According to G0W0@ωB97X-D3(BJ)//ωB97X-D3(BJ), gaseous Ni(OH)(iPr-amd) (name: (N,N'-diisopropylacetamidinato)(hydroxo)nickel) (remark: not checked against measurements) has a binding energy of occupied level 43, counted from the highest, with levels of like energy grouped of 20.3 eV, a binding energy of occupied level 44, counted from the highest, with levels of like energy grouped of 22.4 eV, a binding energy of occupied level 45, counted from the highest, with levels of like energy grouped of 23.6 eV, a binding energy of occupied level 46, counted from the highest, with levels of like energy grouped of 23.6 eV, a binding energy of occupied level 47, counted from the highest, with levels of like energy grouped of 25.1 eV and a binding energy of occupied level 48, counted from the highest, with levels of like energy grouped of 26.9 eV.